DFT-r2SCAN run on TaVSi2Sb2 in P4mm finished: a-axis lattice constant = 3.600 Å, lattice constant c = 7.992 Å, volumetric mass density = 8.525 g/cm³, mean distance to the closest neighbouring atom = 2.651 Å, average distance between Sb and its 4 nearest neighbours = 2.792 Å
DFT-HSE06 run on B4N2PAs in R3m, -1% uniaxial strain along [0001] finished: a-axis lattice constant = 2.959 Å, lattice constant c = 28.67 Å, volumetric mass density = 4.061 g/cm³, mean distance to the closest neighbouring atom = 1.700 Å, shortest center-to-vertex distance in the As coordination polyhedron = 1.896 Å, longest center-to-vertex distance in the As coordination polyhedron = 2.036 Å